Simulation summary

According to r2SCAN-D4/SMD//B3LYP-D4, the aqueous cleavage of the Si-H bond of Si-H at a corner of a ten-atom cage cut from silicon and capped with H, as on a (111) face (a cluster model of silicon) by water (helped by NH3) (explicit solvation by 3 further H2O, 1 mol dm⁻³ etchant, by an associative mechanism) (remark: this method missed its lab check; in ωB97M-V/SMD it lies below a neighboring minimum, so is no barrier from that side) has a TS3 free energy referenced to the free reactants (H transfer, 25 °C) of 75.3 kJ mol⁻¹.
According to ωB97M-V/C-PCM//B3LYP-D4, Mo–O bond cleavage in MoO$_{2}$(OH)-OMoO$_{2}$OH (a cluster model of MoO$_{3}$) by HF together with H$_{3}$O⁺ in aqueous solution (explicit solvation by 3 extra waters, 1 molar etchant in preassociated form, bond from metal to entering group formed first) (remark: this method missed its lab check; no saddle was found, so a constrained structure stands in for it; includes the metal's uptake of water; the metal may hold too few waters; forms with a further bridge, which can be much lower, were left out) has a ΔG(TS3, Mo–O cleavage) vs. separated reactants at 25 °C of -5.1 kJ mol⁻¹.
At the r2SCAN-D4/SMD//B3LYP-D4 level, the attack of aqueous F⁻, accompanied by NH$_{4}$⁺, that breaks the Si–Si bond of the Si cluster model SiH$_{2}$(OH)-SiH$_{3}$ (associative reaction path, 1 M etchant as a preformed complex, 3 added explicit waters) (remark: this method missed its lab check; in ωB97M-V/SMD it lies below a neighboring minimum, so is no barrier from that side) shows a TS3 free energy referenced to the free reactants (H transfer, 25 °C) of 35.3 kJ mol⁻¹.
At the ωB97M-V/C-PCM//B3LYP-D4 level, the wet-etch step in which H$_{3}$PO$_{4}$ in water breaks the Si-N bond of the SiCN cluster model SiF$_{3}$-N(CH$_{3}$)$_{2}$ (explicit solvation by 3 further H2O, 1 mol dm⁻³ etchant, by an associative mechanism) (remark: this method missed its lab check; in ωB97M-V/SMD it lies below a neighboring minimum, so is no barrier from that side) shows a TS3 free energy referenced to the free reactants (H transfer, 25 °C) of -67.5 kJ mol⁻¹.
At the r2SCAN-D4/SMD//B3LYP-D4 level, the aqueous cleavage of the In-P bond of In(OH)2(H2O)-PH2 (a cluster model of InP) by HF (6 further explicit waters, etchant at 1 mol/L, a path on which the metal first binds the new group) (remark: this method missed its lab check; no saddle was found, so a constrained structure stands in for it; includes the metal's uptake of water; the metal may hold too few waters) shows a ΔG(TS3, In–P cleavage) vs. separated reactants at 25 °C of -12.9 kJ mol⁻¹.
At the ωB97M-V/C-PCM//B3LYP-D4 level, Si–Ge bond oxidation in SiH(GeH$_{3}$)(OH)-GeH$_{3}$ (SiGe cluster model) by aqueous H$_{2}$SO$_{5}$ (3 additional explicit water molecules, 1 M preassociated etchant, stepwise oxidation) (remark: this method missed its lab check; probably too high, as this functional overestimates saddles with a long O-O bond) shows a Gibbs energy of the third transition state relative to the separated reactants (Si-O forms, Ge-O forms, Si-Ge breaks, O-O breaks and H transfer, 25 °C) of 103.8 kJ/mol.
At the ωB97M-V/C-PCM//B3LYP-D4 level, hydrolytic cleavage of the silicon–nitrogen bond of the SiCN model compound SiF$_{3}$-N(CH$_{3}$)SiH$_{3}$ by H2O in an aqueous medium (model with 3 extra explicit waters, reacting associatively in pure water) (remark: this method missed its lab check; no saddle was found, so a constrained structure stands in for it) shows a ΔG(TS3, Si–N cleavage) vs. separated reactants at 25 °C of -11.8 kJ mol⁻¹.
At the r2SCAN-D4/SMD//B3LYP-D4 level, the reaction of the F⁻ anion with SiF$_{3}$–OSiH$_{3}$ (model compound for SiO$_{2}$) that cleaves the Si–O linkage in water (explicit solvation by 6 further H2O, 1 mol dm⁻³ etchant, by an associative mechanism) (remark: this method missed its lab check; in ωB97M-V/SMD it lies below a neighboring minimum, so is no barrier from that side) shows a TS3 free energy referenced to the free reactants (H transfer, 25 °C) of -30.9 kJ mol⁻¹ and a relative Gibbs energy of TS4 (hydrogen transfer, 25 °C, separated reactants taken as zero) of -28.2 kJ mol⁻¹.
According to LC-ωPBE-D3(BJ)/SMD//B3LYP-D4, the cleavage of the Si–O bond by aqueous HF$_{2}$⁻ in the Si(OSiH$_{3}$)F$_{2}$-OSiH$_{3}$ cluster model of SiO$_{2}$ (explicit solvation by 2 further H2O, 1 mol dm⁻³ etchant, by an associative mechanism) (remark: this method missed its lab check; in ωB97M-V/SMD it lies below a neighboring minimum, so is no barrier from that side) has a TS3 free energy referenced to the free reactants (H transfer, 25 °C) of 23.9 kJ mol⁻¹.
According to PBE0-D3(BJ)/SMD//B3LYP-D4, Si–Si bond scission by OH⁻ in water for the silicon model cluster Si(OH)$_{3}$–SiF$_{3}$ (explicit solvation by 3 further H2O, 1 mol dm⁻³ etchant, by an associative mechanism) (remark: this method missed its lab check; in ωB97M-V/SMD it lies below a neighboring minimum, so is no barrier from that side) has a ΔG(TS3, 2 H transfers) vs. separated reactants at 25 °C of -9.9 kJ mol⁻¹.
According to ωB97M-V/C-PCM//B3LYP-D4, H$_{3}$O⁺-mediated Si–O bond hydrolysis in SiF$_{3}$–OSi(OH)$_{3}$ (SiO$_{2}$ cluster model) in aqueous solution (explicit solvation by 2 further H2O, 1 mol dm⁻³ etchant, by an associative mechanism) (remark: this method missed its lab check; in ωB97M-V/SMD it lies below a neighboring minimum, so is no barrier from that side; probably too high, as the hydronium must stay beside the bond) has a TS3 free energy referenced to the free reactants (H transfer, 25 °C) of 60.7 kJ mol⁻¹ and a relative Gibbs energy of TS4 (hydrogen transfer, 25 °C, separated reactants taken as zero) of 63.7 kJ mol⁻¹.
According to ωB97M-V/SMD//B3LYP-D4, the splitting of Si(OH)$_{3}$-Si(SiH$_{3}$)$_{2}$GeH$_{3}$ (a cluster standing in for SiGe) at its Si-Si bond by HF in water (explicit solvation by 3 further H2O, 1 mol dm⁻³ etchant, by an associative mechanism) (remark: this method missed its lab check; in ωB97M-V/SMD it lies below a neighboring minimum, so is no barrier from that side) has a TS3 free energy referenced to the free reactants (H transfer, 25 °C) of 25.5 kJ mol⁻¹.
According to r2SCAN-D4/SMD//B3LYP-D4, the wet-etch step in which aqueous NH$_{2}$O⁻ breaks the SiF$_{2}$-Si bond on a Si(100)-like edge of the H-capped Si10 cage (explicit solvation by 3 further H2O, 1 mol dm⁻³ etchant, by an associative mechanism) (remark: this method missed its lab check; in ωB97M-V/SMD it lies below a neighboring minimum, so is no barrier from that side) has a TS3 free energy referenced to the free reactants (H transfer, 25 °C) of -32.8 kJ mol⁻¹.
According to PBE0-D3(BJ)/SMD//B3LYP-D4, In-O cleavage by aqueous HO$_{2}$⁻ (O-O bond preserved) in an In(OH)$_{2}$(H$_{2}$O)-OIn(OH)$_{2}$(H$_{2}$O) cluster representing In$_{2}$O$_{3}$ (explicit solvation by 3 further H2O, 1 mol dm⁻³ etchant, mechanism in which the metal first coordinates the new ligand) (remark: this method missed its lab check; includes the metal's uptake of water; the metal may hold too few waters; forms with a further bridge, which can be much lower, were left out) has a ΔG(TS3, In–O cleavage) vs. separated reactants at 25 °C of -31.3 kJ mol⁻¹ and a relative Gibbs energy of the post-reaction complex (25 °C, separated reactants as zero) of -34.2 kJ mol⁻¹.
At the LC-ωPBE-D3(BJ)/SMD//B3LYP-D4 level, the cleavage of the Ge–Ge bond in Ge(OH)$_{2}$F-GeH$_{3}$ (Ge cluster model) by HF in aqueous solution (explicit solvation by 3 further H2O, 1 mol dm⁻³ etchant, by an associative mechanism) (remark: this method missed its lab check; in ωB97M-V/SMD it lies below a neighboring minimum, so is no barrier from that side) shows a ΔG(TS3, 2 H transfers) vs. separated reactants at 25 °C of 176.0 kJ mol⁻¹.
According to ωB97M-V/C-PCM//B3LYP-D4, aqueous-phase silicon–nitrogen bond hydrolysis assisted by H$_{3}$PO$_{4}$ in silicon nitride modeled as the Si(NH$_{2}$)$_{3}$-NHSiH$_{3}$ cluster (explicit solvation by 3 further H2O, 1 mol dm⁻³ etchant, by an associative mechanism) (remark: this method missed its lab check; in ωB97M-V/SMD it lies below a neighboring minimum, so is no barrier from that side) has a TS3 free energy referenced to the free reactants (H transfer, 25 °C) of -29.8 kJ mol⁻¹.
According to LC-ωPBE-D3(BJ)/SMD//B3LYP-D4, the aqueous cleavage of the Si-O bond of SiF-O at a corner of the prism Si6O9, on the edge between its two triangles, whose other corners bear H (a cluster model of SiO2) by HF2⁻ (3 further explicit waters, etchant at 1 mol/L, associative path) (remark: this method missed its lab check; in ωB97M-V/SMD it lies below a neighboring minimum, so is no barrier from that side) has a TS3 free energy referenced to the free reactants (H transfer, 25 °C) of 14.9 kJ mol⁻¹.
At the ωB97M-V/C-PCM//B3LYP-D4 level, the aqueous cleavage of the Si-O bond of Si(OSiH3)(OH)2-OSiH3 (a cluster model of SiO2) by water (4 further explicit waters, in pure water, associative path) (remark: this method missed its lab check; in ωB97M-V/SMD it lies below a neighboring minimum, so is no barrier from that side) shows a TS3 free energy referenced to the free reactants (H transfer, 25 °C) of 80.2 kJ mol⁻¹.
According to PBE0-D3(BJ)/SMD//B3LYP-D4, Si–Si bond scission by OH⁻ in water for the silicon model cluster Si(SiH$_{3}$)F$_{2}$–SiH$_{3}$ (no explicit water beyond the model, etchant concentration 1 mol·L⁻¹, associative mechanism) (remark: this method missed its lab check; in ωB97M-V/SMD it lies below a neighboring minimum, so is no barrier from that side; with so few waters the separated reactants lie too high, so the etchant seems too reactive) has a TS3 free energy referenced to the free reactants (H transfer, 25 °C) of -89.3 kJ mol⁻¹.
According to LC-ωPBE-D3(BJ)/SMD//B3LYP-D4, Si–Si bond scission by HF$_{2}$⁻ in water for the silicon model cluster SiH(SiH$_{3}$)$_{2}$–SiH$_{3}$ (A-type (associative) path, +1 explicit H2O, 1 M etchant) (remark: this method missed its lab check; in ωB97M-V/SMD it lies below a neighboring minimum, so is no barrier from that side; with so few waters the separated reactants lie too high, so the etchant seems too reactive) has a TS3 free energy referenced to the free reactants (H transfer, 25 °C) of 114.1 kJ mol⁻¹.
At the LC-ωPBE-D3(BJ)/SMD//B3LYP-D4 level, the aqueous cleavage of the Si-O bond of Si(OH)F2-OSiH3 (a cluster model of SiO2) by water (1 further explicit water, in pure water, associative path) (remark: this method missed its lab check; in ωB97M-V/SMD it lies below a neighboring minimum, so is no barrier from that side) shows a TS3 free energy referenced to the free reactants (H transfer, 25 °C) of 53.3 kJ mol⁻¹ and a relative Gibbs energy of TS4 (Si-O bond breaking, 25 °C, separated reactants set to zero) of 42.7 kJ mol⁻¹.
According to ωB97M-V/SMD//B3LYP-D4, Si–N bond cleavage in SiF$_{3}$-NHSiH$_{3}$ (a silicon nitride cluster model) by HF$_{2}$⁻ with NH$_{4}$⁺ in aqueous solution (associative reaction path, 1 M etchant as a preformed complex, 3 added explicit waters) (remark: this method missed its lab check; in ωB97M-V/SMD it lies below a neighboring minimum, so is no barrier from that side) has a ΔG‡ for Si-O bond formation via TS3 measured from the separated reactants at 25 °C of -10.0 kJ mol⁻¹.
At the PBE0-D3(BJ)/SMD//B3LYP-D4 level, the aqueous cleavage of the Ge-O bond of Ge(OH)-OGeOH (a cluster model of GeO) by HF with H3O⁺ (3 further explicit waters, etchant at 1 mol/L, its parts already together, associative path) (remark: this method missed its lab check; in ωB97M-V/SMD it lies below a neighboring minimum, so is no barrier from that side) shows a TS3 free energy referenced to the free reactants (H transfer, 25 °C) of -38.9 kJ mol⁻¹.
According to PBE0-D3(BJ)/SMD//B3LYP-D4, the wet-etch step in which H$_{3}$PO$_{4}$ in water breaks the Si-O bond of the SiO$_{2}$ cluster model Si(OSiH$_{3}$)(OH)$_{2}$-OSiH$_{3}$ (explicit solvation by 2 further H2O, 1 mol dm⁻³ etchant, by an associative mechanism) (remark: this method missed its lab check; in ωB97M-V/SMD it lies below a neighboring minimum, so is no barrier from that side) has a ΔG(TS3, Si–O cleavage) vs. separated reactants at 25 °C of 59.7 kJ mol⁻¹.
At the ωB97M-V/C-PCM//B3LYP-D4 level, Si-C bond breaking by acid hydrolysis (H$_{3}$O⁺, aqueous) in the Si(OH)$_{3}$-CH$_{3}$ cluster model of a low-dielectric-constant organosilicate (microsolvated by 4 additional H2O, c(etchant) = 1 mol/L, dissociative path) (remark: this method missed its lab check; no saddle was found, so a constrained structure stands in for it; probably too high, as the hydronium must stay beside the bond) shows a free energy of TS3 with respect to the isolated reactants at 25 °C for Si–O bond formation with 2 hydrogen transfers of 138.2 kJ mol⁻¹.